DFT results

rev-vdW-DF2 predicts that the reaction Ru(EtCp)2* → Ru(EtCp)* + (EtCp)* on Ru(0001) precovered with 10.1 H per nm² (periodic surface cell of 1.59 square nanometres) (remark: the search may have missed a lower arrangement of the layer; DFT didn't follow the whole path) has a TS Ru···C distance (bond cleavage) of 2.13 Å, a rigid-slab imaginary frequency at the first-order saddle point, given as a positive number of 79 1/cm, a net atomic Bader charges summed over the adsorbate in the transition state of -0.11 e and a ZPE correction to the forward barrier of -0.12 eV.